First-principles data

When O4PbSr3 (Amm2) is calculated with GGA-PBEsol, the lowest Γ-point phonon frequency excluding acoustic modes (imaginary reported as negative) is -109.1 cm-1, the relative permittivity ε_r (electronic contribution, averaged over directions) is 5.638 and the directionally averaged long-wavelength refractive index is 2.374.
We ran HSE on dititanium carbide (P-31m) (remark: doubtful: it includes the strain energy of another functional's geometry) and found that its E_f is -0.70 eV atom⁻¹.
We ran GGA-PBEsol on BrTeY (P4/nmm) and found that its lowest Γ-point phonon frequency excluding acoustic modes (imaginary reported as negative) is 74.39 cm-1.
When Nb2Co (I4/mcm) (-3% biaxial strain in the (110) plane) is calculated with r²SCAN, the electronic density of states near the Fermi level (within about 0.2 eV) is 0.862 states/eV per atom, the elastic strain energy is 22.54 meV per atom and the half-trace of the in-plane stress tensor (compression negative) is -8.361 GPa.